Calculated properties

DFT-LDA predicts that Sr3CaSe4 (Pm-3m) (+2.25% shear strain between [110] and [001]) has a strain energy E$_s$ of 1.053 meV per atom and a τ$_{shear}$ of 0.536 GPa. DFT-LDA gives Au$_8$InSn$_2$ (C2/m, no. 12) (-2.25% (001) biaxial strain) a D(E) averaged from about 0.4 eV below to about 0.4 eV above E$_F$ of 0.335 states/eV per atom. RPA@r²SCAN predicts that ordered GaP$_{0.5}$As$_{0.5}$ (P4/mmm, no. 123) has a ΔH$_f$ of 0.0 eV per atom. r2SCAN meta-GGA gives Mn$_2$Ir$_3$Ge (P-3m1, no. 164) (P = 6 GPa) an a of 4.254 Å, a c of 5.227 Å, a crystallographic density D$_x$ of 15.39 g/cm³, an average nearest-neighbour interatomic distance of 2.597 Å and a ⟨d⟩ from the Ir site to its 8 NNs of 2.608 Å.